Computed values

## Si2GeO6 (Ima2)
DFT-r2SCAN results
electron effective mass: 0.53 m_e

## YFe2O4 (P2/m), Co_Fe, 1 out of 8
DFT-PBEsol results
density of states within about 0.4 eV of the Fermi energy: 0.473 states/eV per atom
spin polarisation in the vicinity of the Fermi level: 3.80 %
net spin magnetization integrated over the cell: 1.009 μ_B
largest local spin magnetic moment μ_spin: 3.454 μ_B

## Al2V2O7 (C2/c), neutral O vacancy (site 2 of 4), 44-atom cell
DFT-PBEsol results
net spin magnetization integrated over the cell: 10 μ_B
largest local spin magnetic moment μ_spin: 1.372 μ_B

## Ta4WMo, (110)-cut slab, approx. thickness 9 Å, Cr instead of the outermost W
DFT-PBEsol results
vacuum work function: 4.64 eV

## Ta2GaC MAX phase (P63/mmc), Pd substituting for Ta, 1 in 16
DFT-HSE06 results
density of states within about 0.4 eV of the Fermi energy: 0.297 states/eV per atom

## NiTi2O5 (Cmcm)
DFT-r2SCAN results
computed largest gap near EF: 1.403 eV
computed energy gap between occupied and unoccupied states: 1.403 eV

## Pb2Sn2Se3Te (Amm2)
rVV10 results
cell volume per atom: 30.3 Å^3/atom

## FePd2Cu (I4/mmm), (100) facet, 9.7 Å thin film
HISS results
vacuum work function: 4.60 eV

## Si5C3 (I-42m), neutral V_C (site 1 of 2), C-rich limit, 40-atom supercell
r2SCAN+D3(BJ) results
E_form: 3.36 eV

## Y2GeAs (Cmcm), (001) facet, 7.9 Å thin film
DFT (LDA) results
remark: doubtful: it includes the strain energy of another functional's geometry
surface energy per unit area: 1.42 J/m2

## CaOF (C2/m), P_O, 1 out of 8
rMS-RPBEl results
net spin magnetization integrated over the cell: 1 μ_B
largest local spin magnetic moment μ_spin: 0.287 μ_B

## Hf2ZrTiPt4S16 (C2/m)
DFT (LDA) results
electron effective mass: 0.55 m_e

## Hg3ZnS2Se2 (Pmm2), neutral V_Se, supercell size: 32 atoms, reference: pure elements
DFT (LDA) results
remark: doubtful: it includes the strain energy of another functional's geometry
E_form: 1.93 eV

## SrTiVO5 (C2/c), Rb substituting for Sr, 1 in 4
r2SCAN+D3(BJ)-ATM results
net spin magnetization integrated over the cell: 3 μ_B

## La6SiP2Se3 (C2/m), neutral H_i, 36-atom host supercell
HSEsol results
density of states within about 0.4 eV of the Fermi energy: 0.283 states/eV per atom

## CaZn4Si3 (P4/mmm)
DFT-r2SCAN results
density of states within about 0.4 eV of the Fermi energy: 0.182 states/eV per atom